## HfZr$_2$CN$_2$ (space group P3m1, No. 156), P-for-N substitution (next to 3 Hf and 3 Zr), site fraction 1/8
DFT-r2SCAN results
DOS within ~0.4 eV of E$_F$: 0.286 states/eV per atom

## In$_4$NSbAs$_2$ (space group P1, No. 1)
DFT-PBE results
DOS within ~0.4 eV of E$_F$: 0.207 states/eV per atom